Ge5 Se6 (C2/m, No. 12) | r2SCAN+rVV10 | degree of elongation of the equilibrium particle shape: 1.01 | equilibrium morphology flatness: 1.05 | fractional area of the dominant set of symmetry-equivalent faces on the Wulff polyhedron: 15 % | weighted surface energy of the Wulff shape: 0.32 J m⁻² | energy of formation for a particle 5 nanometres in size: -0.114 eV/atom | Wulff crystal sphericity: 0.95
Cs1 N30 Y30 (C2/m, No. 12) | r2SCAN+rVV10 | degree of elongation of the equilibrium particle shape: 1.07 | equilibrium morphology flatness: 2.37 | fractional area of the dominant set of symmetry-equivalent faces on the Wulff polyhedron: 53 % | weighted surface energy of the Wulff shape: 0.87 J m⁻² | energy of formation for a particle 5 nanometres in size: -1.798 eV/atom | Wulff crystal sphericity: 0.73
ordered Ba₀.₅Sr₀.₅Sc₃TiOs₃Sb (P4/nmm, No. 129) | r²SCAN | degree of elongation of the equilibrium particle shape: 1 | equilibrium morphology flatness: 8.34 | fractional area of the dominant set of symmetry-equivalent faces on the Wulff polyhedron: 82 % | weighted surface energy of the Wulff shape: 0.45 J m⁻² | Wulff crystal sphericity: 0.48
Cs1 N16 Sc16 (I-42m, No. 121) | r²SCAN | degree of elongation of the equilibrium particle shape: 1 | equilibrium morphology flatness: 9.42 | fractional area of the dominant set of symmetry-equivalent faces on the Wulff polyhedron: 82 % | weighted surface energy of the Wulff shape: 0.29 J m⁻² | Wulff crystal sphericity: 0.45
Ta13W6Pb (Cmcm) | r2SCAN+rVV10 | degree of elongation of the equilibrium particle shape: 1.1 | equilibrium morphology flatness: 6.74 | fractional area of the dominant set of symmetry-equivalent faces on the Wulff polyhedron: 79 % | weighted surface energy of the Wulff shape: 0.95 J m⁻² | energy of formation for a particle 5 nanometres in size: 0.211 eV/atom | Wulff crystal sphericity: 0.52
SnBiSbTe (R3m) | r2SCAN+rVV10 | degree of elongation of the equilibrium particle shape: 1
Hg2CdSe2S (Cmc21) | r2SCAN+rVV10 | degree of elongation of the equilibrium particle shape: 1.47 | equilibrium morphology flatness: 1.14 | fractional area of the dominant set of symmetry-equivalent faces on the Wulff polyhedron: 30 % | weighted surface energy of the Wulff shape: 0.36 J m⁻² | energy of formation for a particle 5 nanometres in size: -0.309 eV/atom | Wulff crystal sphericity: 0.90
pyrite iridium oxide | r²SCAN | degree of elongation of the equilibrium particle shape: 1 | equilibrium morphology flatness: 1 | weighted surface energy of the Wulff shape: 1.92 J m⁻² | energy of formation for a particle 5 nanometres in size: -0.715 eV/atom | Wulff crystal sphericity: 0.92
Ga3 Na3 Se8 Si1 (P-1, No. 2) | r2SCAN+rVV10 | degree of elongation of the equilibrium particle shape: 1.06 | equilibrium morphology flatness: 2.14 | fractional area of the dominant set of symmetry-equivalent faces on the Wulff polyhedron: 49 % | weighted surface energy of the Wulff shape: 0.30 J m⁻² | energy of formation for a particle 5 nanometres in size: -0.837 eV/atom | Wulff crystal sphericity: 0.81
Br1 F1 Ga2 La5 Ni2 Pt1 Si3 (P3m1, No. 156) | r2SCAN+rVV10 | degree of elongation of the equilibrium particle shape: 1 | equilibrium morphology flatness: 3.19 | fractional area of the dominant set of symmetry-equivalent faces on the Wulff polyhedron: 58 % | weighted surface energy of the Wulff shape: 0.74 J m⁻² | energy of formation for a particle 5 nanometres in size: -1.137 eV/atom | Wulff crystal sphericity: 0.75
O32 Ti17 (Imm2, No. 44) | r²SCAN | degree of elongation of the equilibrium particle shape: 1.32 | equilibrium morphology flatness: 1.05 | fractional area of the dominant set of symmetry-equivalent faces on the Wulff polyhedron: 44 % | weighted surface energy of the Wulff shape: 0.82 J m⁻² | energy of formation for a particle 5 nanometres in size: -3.201 eV/atom | Wulff crystal sphericity: 0.86
As2 Y1 Zr1 (Fd-3m, No. 227) | r²SCAN | degree of elongation of the equilibrium particle shape: 1 | equilibrium morphology flatness: 1 | fractional area of the dominant set of symmetry-equivalent faces on the Wulff polyhedron: 100 % | weighted surface energy of the Wulff shape: 0.72 J m⁻² | energy of formation for a particle 5 nanometres in size: -1.399 eV/atom
Ba3 Ge1 O1 (P4₂/nmc, No. 137) | r2SCAN+rVV10 | degree of elongation of the equilibrium particle shape: 1.02 | equilibrium morphology flatness: 1 | fractional area of the dominant set of symmetry-equivalent faces on the Wulff polyhedron: 64 % | weighted surface energy of the Wulff shape: 0.60 J m⁻² | energy of formation for a particle 5 nanometres in size: -1.407 eV/atom | Wulff crystal sphericity: 0.91
In1 Li8 O6 (R-3, No. 148) | r²SCAN | degree of elongation of the equilibrium particle shape: 1 | equilibrium morphology flatness: 1.22 | fractional area of the dominant set of symmetry-equivalent faces on the Wulff polyhedron: 52 % | weighted surface energy of the Wulff shape: 0.69 J m⁻² | energy of formation for a particle 5 nanometres in size: -1.802 eV/atom | Wulff crystal sphericity: 0.90
BaSrPd3P3 (Immm) | r²SCAN | degree of elongation of the equilibrium particle shape: 1.05 | equilibrium morphology flatness: 1.01 | weighted surface energy of the Wulff shape: 0.73 J m⁻² | energy of formation for a particle 5 nanometres in size: -0.857 eV/atom | Wulff crystal sphericity: 0.90
As4 Ca3 Cd2 (C2/m, No. 12) | r2SCAN+rVV10 | degree of elongation of the equilibrium particle shape: 1.06 | equilibrium morphology flatness: 1.13 | fractional area of the dominant set of symmetry-equivalent faces on the Wulff polyhedron: 22 % | weighted surface energy of the Wulff shape: 0.81 J m⁻² | energy of formation for a particle 5 nanometres in size: -0.794 eV/atom | Wulff crystal sphericity: 0.93
Bi2 Ho6 Mn1 (P-62m, No. 189) | r²SCAN | degree of elongation of the equilibrium particle shape: 1.24 | equilibrium morphology flatness: 1 | fractional area of the dominant set of symmetry-equivalent faces on the Wulff polyhedron: 44 % | weighted surface energy of the Wulff shape: 1.00 J m⁻² | Wulff crystal sphericity: 0.95 | proportion of the equilibrium crystal habit covered by {0001} faces: 7 %
Al1 Cd1 (P4/nmm, No. 129) | r2SCAN+rVV10 | degree of elongation of the equilibrium particle shape: 1 | equilibrium morphology flatness: 1.07 | weighted surface energy of the Wulff shape: 0.73 J m⁻² | energy of formation for a particle 5 nanometres in size: 0.176 eV/atom | Wulff crystal sphericity: 0.91 | proportion of the equilibrium crystal habit covered by {0001} faces: 8 %
Zr3O (P6322) | r²SCAN | degree of elongation of the equilibrium particle shape: 1.06 | equilibrium morphology flatness: 1 | weighted surface energy of the Wulff shape: 1.82 J m⁻² | energy of formation for a particle 5 nanometres in size: -1.256 eV/atom | Wulff crystal sphericity: 0.95
Cs3K3Mg5F16 (I4mm) | r2SCAN+rVV10 | degree of elongation of the equilibrium particle shape: 1
Hf10Ta2Be4HgSi8Te4 (C2/m) | r2SCAN+rVV10 | degree of elongation of the equilibrium particle shape: 1.03 | equilibrium morphology flatness: 8.08 | fractional area of the dominant set of symmetry-equivalent faces on the Wulff polyhedron: 81 % | weighted surface energy of the Wulff shape: 0.44 J m⁻²
F1 Pb3 Sr5 (I4/mcm, No. 140) | r²SCAN | degree of elongation of the equilibrium particle shape: 1 | equilibrium morphology flatness: 1.03 | fractional area of the dominant set of symmetry-equivalent faces on the Wulff polyhedron: 50 % | weighted surface energy of the Wulff shape: 0.56 J m⁻² | energy of formation for a particle 5 nanometres in size: -1.164 eV/atom | Wulff crystal sphericity: 0.94
Sb5 Sc6 Se1 (C2/m, No. 12) | r2SCAN+rVV10 | degree of elongation of the equilibrium particle shape: 1 | equilibrium morphology flatness: 1 | weighted surface energy of the Wulff shape: 0.70 J m⁻² | energy of formation for a particle 5 nanometres in size: -1.096 eV/atom | Wulff crystal sphericity: 0.81
ordered Ga₁.₇₅Al₀.₂₅O₃ (P-1, No. 2) | r²SCAN | degree of elongation of the equilibrium particle shape: 1.19 | equilibrium morphology flatness: 1.48 | fractional area of the dominant set of symmetry-equivalent faces on the Wulff polyhedron: 43 % | weighted surface energy of the Wulff shape: 0.97 J m⁻² | energy of formation for a particle 5 nanometres in size: -2.146 eV/atom | Wulff crystal sphericity: 0.81
Ca1 Cu1 Ga6 (P4/mmm, No. 123) | r2SCAN+rVV10 | degree of elongation of the equilibrium particle shape: 1.06 | equilibrium morphology flatness: 1 | fractional area of the dominant set of symmetry-equivalent faces on the Wulff polyhedron: 34 % | weighted surface energy of the Wulff shape: 1.01 J m⁻² | energy of formation for a particle 5 nanometres in size: -0.173 eV/atom | Wulff crystal sphericity: 0.96
LuNpS2 (R-3m) | r²SCAN | degree of elongation of the equilibrium particle shape: 1.04 | equilibrium morphology flatness: 1 | fractional area of the dominant set of symmetry-equivalent faces on the Wulff polyhedron: 99 % | weighted surface energy of the Wulff shape: 0.71 J m⁻² | energy of formation for a particle 5 nanometres in size: -1.946 eV/atom | Wulff crystal sphericity: 0.81
Ti2BiO (I4/mmm) | r²SCAN | degree of elongation of the equilibrium particle shape: 1 | fractional area of the dominant set of symmetry-equivalent faces on the Wulff polyhedron: 72 %
Ca2 F6 Pb1 (Pnma, No. 62) | r2SCAN+rVV10 | degree of elongation of the equilibrium particle shape: 1.11 | equilibrium morphology flatness: 1.11 | fractional area of the dominant set of symmetry-equivalent faces on the Wulff polyhedron: 30 % | weighted surface energy of the Wulff shape: 0.68 J m⁻² | energy of formation for a particle 5 nanometres in size: -3.617 eV/atom | Wulff crystal sphericity: 0.94
Sc7In3S12 (C2/c) | r2SCAN+rVV10 | degree of elongation of the equilibrium particle shape: 1.03 | equilibrium morphology flatness: 2.88 | fractional area of the dominant set of symmetry-equivalent faces on the Wulff polyhedron: 62 % | weighted surface energy of the Wulff shape: 0.44 J m⁻² | energy of formation for a particle 5 nanometres in size: -1.740 eV/atom | Wulff crystal sphericity: 0.72
B32 Cs1 N8 O8 Ti28 (R-3m, No. 166) | r2SCAN+rVV10 | degree of elongation of the equilibrium particle shape: 1 | equilibrium morphology flatness: 8.44 | fractional area of the dominant set of symmetry-equivalent faces on the Wulff polyhedron: 80 % | weighted surface energy of the Wulff shape: 0.76 J m⁻² | Wulff crystal sphericity: 0.47
ScPd5Ga2 (I4/mmm) | r²SCAN | degree of elongation of the equilibrium particle shape: 1 | equilibrium morphology flatness: 1 | weighted surface energy of the Wulff shape: 1.48 J m⁻² | energy of formation for a particle 5 nanometres in size: -0.600 eV/atom | Wulff crystal sphericity: 0.94
K1 Li5 Nb6 O12 (P-3m1, No. 164) | r²SCAN | degree of elongation of the equilibrium particle shape: 1